Simulation summary

Calculations on Zn substituting for In in InAl4P2As3 [I-4m2] (1 in 5) with r2SCAN meta-GGA yield an energy of substitution of 0.71 eV.
Calculations on a (10-10) slab of CsMnBr₃ (cesium manganese bromide) [P6₃/mmc, No. 194] (13.1 Å thick layer) with HSE06 hybrid DFT (remark: not the ground state) yield a γ_surf of 0.08 J m⁻².
Calculations on GePdY₂(010) [Amm2, No. 38] (5.8 Å thick layer) with HSE06 hybrid DFT yield an electron work function of 3.65 eV.
Calculations on AlIn₂Ir₂NiTi₃ [Amm2, No. 38] with DFT (PBEsol) yield a V/N of 15.6 Å3/atom.